r2SCAN+D3(BJ)-ATM predicts that K2BaMo2O8 in R-3m (+1% uniaxial deformation along [1-100]) has a mean clamped-ion dielectric constant of 2.932 and a directionally averaged long-wavelength refractive index of 1.712.